With DD-PBE0 on HSE06 geometries, we obtain for arsenic substituting for silicon complexed with an oxygen interstitial in α-quartz silicon dioxide (charge 0, spin 1/2, about C1 symmetry, nucleus: Si with 4 O at 1.61 to 1.62 Å, 2.98 Å from the atom with the most spin) (remark: the isotropic part lacks core polarization) an isotropic ²⁹Si hyperfine parameter A_iso of 6.23 MHz and an anisotropic ²⁹Si hyperfine constant b (A∥ = a + 2b) of -0.46 MHz. Calculations on ruthenium in an interstitial position in silicon (charge 0, spin 1, about Td symmetry, nucleus: Si with 4 Si at 2.35 to 2.36 Å, 4.73 Å from the atom with the most spin, mean of 4 alike) with DD-PBE0 on HSE06 geometries (remark: the isotropic part lacks core polarization) yield an isotropic ²⁹Si hyperfine parameter A_iso of 1.02 MHz and an anisotropic ²⁹Si hyperfine constant b (A∥ = a + 2b) of -0.12 MHz. Calculations on a silicon interstitial in beta-silicon nitride (charge +3, spin 1/2, about Cs symmetry, nucleus: Si with 4 N at 1.64 to 1.81 Å and 2 Si at 2.44 to 2.46 Å, part of the defect, 2.46 Å from the atom with the most spin) with DD-PBE0 on HSE06 geometries (remark: the isotropic part lacks core polarization) yield an isotropic ²⁹Si hyperfine parameter A_iso of -3.53 MHz and an anisotropic ²⁹Si hyperfine constant b (A∥ = a + 2b) of 0.23 MHz. Calculations on a missing silicon atom in zinc-blende silicon carbide (3C polytype, charge -1, spin 3/2, about Td symmetry, nucleus: Si with 4 C at 1.89 Å, 3.46 Å from the atom with the most spin, mean of 12 alike) with HSE06 (remark: the isotropic part lacks core polarization) yield an isotropic ²⁹Si hyperfine parameter A_iso of 0.41 MHz and an anisotropic ²⁹Si hyperfine constant b (A∥ = a + 2b) of -0.15 MHz. With PBEsol on HSE06 geometries, we obtain for a vacancy of Si next to interstitial H in zinc-blende SiGe (F-43m) (an ordered alloy, charge -1, spin 1, about C3v symmetry, nucleus: Si with 4 Ge at 2.40 Å, 6.14 Å from the atom with the most spin, mean of 3 alike) (remark: the isotropic part lacks core polarization) an isotropic ²⁹Si hyperfine parameter A_iso of -4.65 MHz and an anisotropic ²⁹Si hyperfine constant b (A∥ = a + 2b) of -0.61 MHz.